crystal & space group & system & functional & remark & result \\
\hline
lithium nitrate & R-3c & +0.75% strain applied along the [11-20] axis & mBJ & - & theoretical band gap Eg 5.04 eV \\
MnFe3 & Pm-3m & - & GGA-PBEsol & doubtful & average volume per atom 10.0 A^3/atom \\
Sn3S2Se4 & P-3m1 & - & PET-OMat-S+D3(BJ) (machine-learned potential) & - & formation energy from the elements -0.43 eV per atom \\
IrTi2HfSi4 & Pm & (001) in-plane biaxial strain of +3% & LAK & - & electronic density of states near the Fermi level (within about 0.2 eV) 0.454 states/eV per atom \\